* 4H-carborundum [P63mc], Sr at the Si position, 4H polytype, quasicubic silicon site, -2 charge state: r2SCAN + T-matrix (remark: not checked against measurements; the defect's scattering is probably a little low; a weak resonance can come from the cell's size) resonant phonon-scattering frequency 3.3 THz
* cubic aluminium phosphide, interstitial Si, charge state +2: HSE06 (partly with r2SCAN force constants) + T-matrix (remark: not checked against measurements; the defect's scattering is probably a little low; a weak resonance can come from the cell's size; rough, as an atom is too loosely held to be harmonic) resonant phonon-scattering frequency 1.3 THz